DFT results

Q: What does PBE0-D3(BJ)//ωB97X-D3(BJ) give for the gas-phase dissociative ionization e⁻ + SnClI → SnI + Cl⁺ + 2 e⁻ (remark: not checked against measurements)?
A: The 0 K thermochemical limit for the reaction is 16.79 eV.

Q: What does B2GP-PLYP-D3(BJ)//ωB97X-D3(BJ) give for the gas-phase dissociative ionization e⁻ + AlF3(C2H4) → AlF2(C2H4) + F⁺ + 2 e⁻ (remark: not checked against measurements)?
A: The 0 K thermochemical limit for the reaction is 23.61 eV.